With r2SCAN meta-GGA, we obtain for a silicon dopant on a zirconium site in monoclinic zirconia in No. 14 (charge 0, atom: Zr with 7 O at 2.02 to 2.28 Å, 3.9 Å from the defect) a Bader charge of Zr (ground state) of 2.67 e and a change in the Bader charge of Zr (from the perfect crystal) of 0.01 e.